First-principles data

MACE-MPA-0 (machine-learned potential) run on CuZnO2 [P3m1] finished: cell volume per atom = 12 Å^3/atom
PBE run on GeSiN2O [Cm], Ga substituting for Si, 16.7% Ga (remark: doubtful) finished: total magnetic moment per cell = 0.999 μ_B, largest atomic spin magnetic moment = 0.161 μ_B
PET-OMAD-S+D3(BJ) (machine-learned potential) run on InGaSeTe [R3m], 2D form, 1-layer slab finished: cleavage energy = 0.5 J/m^2
r²SCAN run on ordered In0.5Ga0.5S [R3m] (remark: doubtful: it includes the strain energy of another functional's geometry) finished: heat of formation = -0.7 eV per atom
PBE run on t-HfO2, point defect Ta_Hf, site fraction 1/8 finished: total magnetic moment per cell = 0.999 μ_B, largest atomic spin magnetic moment = 0.688 μ_B
PBE run on YB6 [Pm-3m], neutral point defect C_i, supercell size: 28 atoms, chemical potential limit: B-rich (remark: doubtful: it includes the strain energy of another functional's geometry) finished: defect formation enthalpy ΔHf = 3.6 eV
PBE+D3(BJ) run on alpha-TeI, 2D form, 1-layer slab finished: mean nearest-neighbour distance = 2.896 Å, thickness d from the bottommost to the topmost atom = 4.654 Å, length of lattice vector a = 8.063 Å, lattice constant b = 10.02 Å
PBE+D3 run on BN, point defect Si_N in a sheet, site fraction 1/16 (remark: doubtful) finished: ionization potential = 5.3 eV